The band of the Si-O stretch of O bonded to Hf and Si (mixed with the Hf-O stretch of O bonded to Hf and Si; bend of OH bonded to Si; one mode per cell) at the reacting site after the step Si-O-H* + HfCl4 → Si-O-HfCl3* + HCl (earlier: SiCl4 binds at O-H and loses Cl as HCl, then H2O replaces the grafted group's Cl with OH, releasing HCl (three times)) on α-cristobalite SiO2(101) with 4.9 single silanols per nm² (1.6 nm² cell) was studied in r²SCAN+rVV10 (remark: not checked against measurements; the product may have lower forms), where its integrated IR absorption intensity per cell, polarised along the surface normal equals 50 km/mol.